DFT results

formula & space group & method & total energy minus that of the Imm2 configuration in which 37% of pairs are unlike [meV/atom] \\
\hline
Sc$_{2}$InAl$_{2}$N$_{5}$ & C2/m, No. 12 & DFT (PBEsol) & -0.767 \\